Computed values

crystal  symmetry  system  functional  result
Cd1 O1  -  slab cut parallel to the (101) plane, t ≈ 10 Å, outermost Cd atoms replaced with Mg  HISS  conduction band minimum below the vacuum level 3.78 eV
(100)-oriented Ag1 Al1 Zr2 surface  I4/mmm  8.6 Å thick film  DFT (PBEsol)  electron work function 3.85 eV
Fe3 Ni2 Pd4  C2/m  -  r2SCAN meta-GGA  density 9.928 g cm⁻³; ⟨d_NN⟩ 2.577 Å; lattice constant a 8.319 Å; unit-cell edge length b 3.798 Å; lattice constant c 7.888 Å; β angle of the conventional unit cell 107.5 deg
(010)-oriented Ag1 Sb1 Se1 surface  Pnma  4.3 Å thick film  MS-B86bl  ionisation energy 4.91 eV